## titanium self-diffusion along the symmetric [1-210] tilt grain boundary on the (10-12) plane in hcp Ti
RPBE results
remark: the same calculation in r2SCAN missed its lab check
E_f(Ti_i): 1.70 eV